{"formula": "bimolecular gas-phase insertion step SiH2 + ReCl5 → Re(SiH2Cl)Cl4", "xc": "ωB97X-D3(BJ)", "remark": "the bond is only partly broken in the product", "Hirshfeld charge at the Re center of the product [e]": 0.30, "Hirshfeld charge at the Si center of the product [e]": 0.29}